DFT results

Crystal, Symmetry, Case, Functional, Remark, Result
As2O2Te, I4/mmm, -, SCAN+rVV10, -, formation energy -0.46 eV/atom
CsCdZn3As3, Pmm2, -, DFT-PBEsol, -, theoretical bandgap energy 0.00 eV
Nb8CuNi3Ga12, R-3m, -, PET-OMat-S (machine-learned potential), -, formation energy -0.36 eV/atom
tetragonal yttrium niobate, -, "(001) biaxial strain, ε = +2%", DFT-PBEsol, doubtful: two programs disagree under PBEsol, strain energy 9.164 meV/atom